DFT results

compound & case & functional & remark & result \\
\hline
unsupported 6-cation-layer HfO$_{2}$ (001) slab cleaved from the monoclinic P21/c phase & 2×1 cell, bare, doped with 1 Nb for Hf and 1 N for O per 53 Å² cell, dopants in the outermost cation layer & r2SCAN on r2SCAN+rVV10 geometries & not checked against measurements & solution energy (taking up monoclinic NbON and giving off monoclinic HfO2) -0.201 eV per Nb; change on doping in the vacuum-level step (face near the dopants minus far face) 0.00 eV \\
unsupported 6-cation-layer ZrO$_{2}$ ($\bar{1}$11) slab cleaved from the monoclinic P21/c phase & bare, doped with 1 Nb for Zr and 1 N for O per 44 Å² cell, dopants in the outermost cation layer & r2SCAN+rVV10 & not checked against measurements & solution energy (taking up monoclinic NbON and giving off monoclinic ZrO2) 0.109 eV per Nb; change on doping in the vacuum-level step (face near the dopants minus far face) -0.15 eV \\